DFT results

According to BEEF-vdW on rev-vdW-DF2 geometries, an ordered monolayer of the carboxylic acid C19H38O2 (R-COOH → RCOO* + ½ H2, R = octadecyl) on bare (110)-oriented tantalum surface (remark: not checked against measurements; a small difference, which magnifies errors; at one density or more, a carboxylate has bent over, and binds through its carbon too) has a reaction energy per added molecule (on going from 3.72 to 4.35 per nm², negative if favourable) of -7.6 eV and a reaction energy per added molecule (on going from 4.35 to 5.21 per nm², negative if favourable) of 0.2 eV.

At the HSE06 at r²SCAN's lattice level, substitutional S on the O site (S<sub>O</sub>) in monoclinic hafnium oxide (charge 0, at a 3-fold site of O, C1 symmetry, atom: the defect's S, with 3 Hf and 5 O as neighbours) shows a single-atom (Einstein) wavenumber (stiffest axis, with all other atoms held) of 520 cm-1.

According to optB88-vdW//rev-vdW-DF2, CH3CH(CH3)NCHCNCH(CH3)CH3 adsorbed on Co/Si-terminated CoSi(100) (remark: the same calculation in rev-vdW-DF2 missed its lab check) has a formation energy (against CH4(g), NH3(g) and H2(g)) of 5.43 eV.

According to harmonic transition-state theory on rev-vdW-DF2, the reaction MoF<sub>6</sub>* + B* → MoF<sub>5</sub>* + BF* on the Mo(110) surface (remark: this method missed its lab check on barriers; an adsorbed state has a lower form, perhaps behind a barrier; further bonds break past the saddle) has a log10 of the forward rate constant in s⁻¹ (200 °C, per site at unit coverages) of 4.0, a log10 of the forward rate constant in s⁻¹ (300 °C, per site at unit coverages) of 5.7 and a log10 of the forward rate constant in s⁻¹ (400 °C, per site at unit coverages) of 6.8.

According to HSE06, the H-P pair (H<sub>i</sub>–P<sub>Ge</sub>) in diamond-cubic germanium (global-minimum configuration found for each charge state) has a lowest principal value of the elastic dipole (positive if it expands the crystal) (charge 0) of -0.8 eV, a middle principal value of the elastic dipole (positive if it expands the crystal) (charge 0) of -0.8 eV and a highest principal value of the elastic dipole (positive if it expands the crystal) (charge 0) of 4.3 eV.

At the r²SCAN+rVV10 level, PH<sub>3</sub>/monolayer WS<sub>2</sub>, freestanding (molecular adsorption, coverage 0.72 nm⁻²) shows a shortest nonbonded distance from adsorbate P to surface S of 3.48 Å and a largest change in P-H bond length on adsorption of 0.002 Å.

According to rev-vdW-DF2, MoO(NH)(OH)Cl bound to the (001) face of β-Mo<sub>2</sub>N terminated by both molybdenum and nitrogen has a shortest bond from adsorbate Mo to surface Mo of 2.69 Å, a shortest bond from adsorbate Cl to surface Mo of 2.50 Å, a shortest bond from adsorbate N to surface Mo of 2.01 Å, a shortest bond from adsorbate O to surface Mo of 1.97 Å, a Mo-Cl bond length within the adsorbate of 2.54 Å and a Mo-N bond length within the adsorbate of 1.90 Å.

At the transition-state theory on HSE06-D3(BJ)//r²SCAN+rVV10 level, the reaction CH3* → CH2* + H* (decomposition of an adsorbed fragment; the group's H moves to a surface Si atom that is two bonds from its site, and its C atom bonds to a surface Si atom that is bonded to its site) at the two atoms of one dimer (Si-CH3 and Si-H) on Si(001)-(2×1), bare except at the reaction site (2.36 nm² surface cell) (remark: r2SCAN+rVV10 missed its lab check on barriers; a bare dimer is flat rather than buckled in some state; a state with two lone dangling bonds may have a lower, spin-polarized form) shows a log10 of the rate constant of crossing the barrier in s⁻¹ (400 °C) of -2.5, a log10 of the rate constant of crossing the barrier in s⁻¹ (600 °C) of 1.0, a log10 of the rate constant of crossing the barrier in s⁻¹ (800 °C) of 3.3 and a log10 of the rate constant of crossing the barrier in s⁻¹ (1000 °C) of 4.8.